Calculated properties

Crystal  Space group  Functional  Reflectance at 450 nm [%]  Reflectance at 550 nm [%]  Reflectance at 633 nm [%]  Reflectance at 650 nm [%]
WRh9Ga2  P4/mmm  r2SCAN  66  66  63  64
La2Pd3PtSn4  #115  r2SCAN  32  53  56  57
HfAl8  #139  r2SCAN  76  76  75  75
Y4RhTe2S  #10  r²SCAN+rVV10  35  33  29  28
In2Bi  Fmmm  r²SCAN+rVV10  85  82  80  80
Ca2YPt4Ga3  #115  r2SCAN  49  47  57  58
AgAl2  #129  r2SCAN  88  86  81  80
CaLaMg2Ge2  #164  r2SCAN  45  46  45  45